At the r²SCAN+rVV10 level, a surface N atom (bonded to H and 2 Si; donating an H bond to O; 0.3 Å below the adsorbate-free surface's top heavy atom) beside reacted acetylacetone (enol) (split into C5H7O2 (on N and Si) and H (on N)) on bare (0001) β-Si₃N₄ (surface concentration Γ = 0.67 nm⁻²) (remark: the surface is metastable, as it has a lower form; other products may be lower) shows a bond length N-H of 1.02 Å, a shortest bond length N-Si of 1.69 Å, a longest bond length N-Si of 1.70 Å and a hydrogen-bond length from H to its acceptor (donated to O) of 2.24 Å.